According to DFT-r2SCAN, the (01-12) surface of Y2Ni15Cu2 in R-3m has a surface energy γ of 2.11 J/m2.
At the r2SCAN+rVV10 level, the (1 1 2) facet of tetragonal indium vanadate (InVO₄) in I4̄ shows a surface energy γ of 0.58 J/m2.
At the r2SCAN+rVV10 level, the sulvanite-type copper vanadium telluride (1 1 1) surface in P4̄3m (remark: may be polar) shows a surface energy γ of 0.69 J/m2.
According to r2SCAN+rVV10, the (211) surface of zinc-blende MgSe in F-43m has a surface energy γ of 0.80 J/m2.